Computed values

* reaction Mo(PhEt)2(g) + 11 CH3OH(g) → Mo(s) + 11 CO(g) + 16 CH4(g), PhEt: ethylbenzene: rev-vdW-DF2 (remark: this method missed its lab check, putting depositions too far uphill) ΔE_rxn (electronic) 1.01 eV, Gibbs free energy change at 200 °C for gaseous reactants and products each at 1 bar -10.73 eV, Gibbs free energy change at 300 °C for gaseous reactants and products each at 1 bar -12.82 eV, Gibbs free energy change at 400 °C for gaseous reactants and products each at 1 bar -14.90 eV
* gas-phase dissociative ionization e⁻ + GaH2(NEtMe) → GaH2⁺ + NEtMe + 2 e⁻: CCSD(T)//ωB97X-D3(BJ) (remark: not checked against measurements) thermochemical onset at 0 K 10.55 eV
* SiH₃SiH₂ on Ru(101̄1): rev-vdW-DF2 (remark: some starts fell apart, so it may be short-lived) sum of net atomic Bader charges over the adsorbate 0.19 e, change in work function due to adsorption of one adsorbate per 0.93 nm² -0.42 eV, largest harmonic frequency of the adsorbed species 2171 cm⁻¹
* corundum-type gallium oxide, Co in an interstitial position (Coᵢ): DFT-HSE06 closest cobalt–oxygen distance, charge state +4 1.84 Å, closest cobalt–oxygen distance, charge state +3 1.90 Å, closest cobalt–oxygen distance, charge state +2 2.03 Å, closest cobalt–oxygen distance, charge state +1 2.10 Å
* aqueous Si(NHSiH₃)(OSiH₃)(OH)-NHSiH₃ + HF reaction (Si–N cleavage, silicon oxynitride cluster model), explicit solvation by 3 further H2O, 1 mol dm⁻³ etchant, by an associative mechanism: ωB97M-V/SMD//B3LYP-D4 (remark: this method missed its lab check) electronic energy of the reactant complex relative to the isolated reactants -25.7 kJ mol⁻¹, electronic energy change from the separated reactants to the first transition state (forming the Si-F bond) -14.4 kJ mol⁻¹, electronic energy ΔE of the first intermediate (an adduct) with the separated reactants as zero -76.3 kJ mol⁻¹, electronic energy of the second intermediate (adduct) relative to the isolated reactants -78.5 kJ mol⁻¹, electronic energy of TS2 (Si-N bond cleavage) relative to the separated reactants -65.1 kJ mol⁻¹, electronic energy of the post-reactive complex measured from the reactants at infinite separation -71.8 kJ mol⁻¹
* gas-phase dissociative electron attachment e⁻ + SnMeCl2 → SnMeCl + Cl⁻: B2GP-PLYP-D3(BJ)//ωB97X-D3(BJ) (remark: not checked against measurements) thermochemical onset at 0 K -1.07 eV
* the gas-phase ion-pair formation e⁻ + CF3CH2CF3 → CF3CH2⁺ (rearranged) + CF3⁻ + e⁻, parent molecule: 1,1,1,3,3,3-hexafluoropropane: ωB97M-V//ωB97X-D3(BJ) (remark: not checked against measurements) thermochemical onset at 0 K 11.27 eV
* surface reaction CH₃CHC_ads → CH₂CHC_ads + H_ads on single-crystal Rh(211): harmonic transition-state theory on optB88-vdW//rev-vdW-DF2 (remark: the same calculation in rev-vdW-DF2 missed its lab check on barriers) log10 of the forward rate constant in s⁻¹ at 200 °C 10.3, log10 of the forward rate constant in s⁻¹ at 300 °C 10.6, log10 of the forward rate constant in s⁻¹ at 400 °C 10.9, log₁₀(k_−1/s⁻¹), reverse step, per site with θ = 1 for each reacting adsorbate, T = 300 °C 7.5
* gaseous AlH3(thf), thf: tetrahydrofuran: PBE0-D3(BJ) μ 5.85 D, highest occupied molecular orbital eigenvalue, ε_HOMO -7.29 eV, calculated HOMO–LUMO gap 6.80 eV, vibrational zero-point energy 366.9 kJ mol⁻¹, S° at T = 298 K 364 J/(mol K), ω of the strongest IR band (harmonic) 757 cm⁻¹
* Al(C₂H₅) adsorbed on Al₃Sc(111) exposing both Al and Sc atoms: RPBE//rev-vdW-DF2 (remark: the same calculation in rev-vdW-DF2 missed its lab check) formation energy referenced to solid Al and gas-phase CH₄ and H₂ 1.22 eV
* gaseous NiClBr, name: bromochloronickel: binary-encounter-Bethe (BEB) theory on Hartree-Fock orbitals with an ωB97M-V threshold (remark: not checked against measurements; Hartree-Fock's electronic state may differ from DFT's) total electron ionization (EI) cross-section maximum 9.78 Å², energy of the electron-impact ionisation cross-section maximum 69 eV
* a free-standing (001) film of 8 cation layers cut from tetragonal (P42/nmc) HfO2, indexed on a 3.6 × 3.6 × 5.2 Å cell, in-plane lattice relaxed, with areas as cut, bare: r2SCAN+rVV10 (remark: not checked against measurements; the film left that phase as it relaxed, and what it became depends on the search) ECN of cation layer 1 from each surface, averaged over the two sides 5.2, ECN of cation layer 2 from each surface, averaged over the two sides 6.3, ECN of cation layer 3 from each surface, averaged over the two sides 6.7, ECN of cation layer 4 from each surface, averaged over the two sides 6.7
* gaseous GeMe3(Me-amd), Me-amd: N,N'-dimethylacetamidinato: PBE0-D3(BJ) r_min(Ge–C), centre to ligand 1.942 Å, longest germanium-carbon distance from centre to ligand 1.956 Å, r_min(Ge–N), centre to ligand 1.885 Å, longest germanium-nitrogen distance from centre to ligand 2.808 Å, IAO atomic charge at the Ge centre 1.12 e, QTAIM atomic charge q(Ge) at the central atom 1.77 e
* methylated amorphous SiO2 (a model of SiOCH), with 2.8 Si-CH3 and 1.4 OH per nm², reaction [C4H9O3P]H* + RuCp2 → [C4H9O3P]Ru(C5H5)* + CpH (RuCp2 = bis(cyclopentadienyl)ruthenium) at a full inhibitor layer of butylphosphonic acid (bound by BuPO3H2 + OH* → PC4H10O3* + H2O; 0.7 per nm²), 1.45 nm² cell: r2SCAN+rVV10 (remark: one patch of a glass that a learned potential made; the slab may have a lower form) Bader partial charge on the reacting H atom in the transition-state structure 0.47 e, Bader partial charge on the reacting Ru atom in the transition-state structure 0.82 e, Bader partial charge on the reacting C atom in the transition-state structure -0.18 e
* H-covered Ge(001)-2×1, with its top layer of Si, band of the scissor of SiH2 bonded to two Ge (2 modes per cell) at the reacting site before the step H* + H* → H2(g) (with both atoms from the first of two neighbouring top atoms that aren't dimerised (SiH-H and SiH-H); each site atom also has an outer H), 2.6 nm² cell: DFT-PBEsol (remark: not checked against measurements) surface-normal component of the infrared intensity per cell 25 km/mol
* pristine TiN(100), pentanenitrile adsorbed, cell footprint 1.16 nm², gas pressure set to 10 Pa: transition-state theory on optB88-vdW//r2SCAN+rVV10 (remark: not checked against measurements) log10(equilibrium coverage) of the molecularly adsorbed species at 250 °C, as a fraction of sites and with reactions neglected -3.9